Calculated properties

compound, symmetry, case, method, remark, surface energy [J/m²]
Zn4(NH2)(OH)2F5 (100), "Pm, #6", -, r²SCAN, -, 0.4
ZnCo2F6, P42/mnm, (110) surface, r²SCAN, -, 0.7
Ag12Cu4SbBr15, Fmm2, (111) surface, r²SCAN, -, 0.0
Ca4NiAu7 (01-1), "P1, #1", no spin, r²SCAN, -, 0.7
As4S6 (100), "Fd-3m, #227", -, r²SCAN+rVV10, -, 0.1
In14Ge6TeS28, P-1, (1-11) surface, r²SCAN, -, 0.2
VW4Ge2Si (001), "I4/mcm, #140", -, r²SCAN, -, 2.2
ZnMo2O7, Pa-3, (100) surface, r²SCAN, -, 0.2
ZnBeTe2 (112), "P-4m2, #115", -, r²SCAN, -, 0.3
Nb4WReB4, P4/m, (121) surface, r²SCAN, -, 3.3
Sn2SbAs (01-18), "R-3m, #166", -, r²SCAN+rVV10, -, 0.5
CaMgGe3 (210), "Pm-3n, #223", -, r²SCAN, perhaps lowered by a distortion, 0.4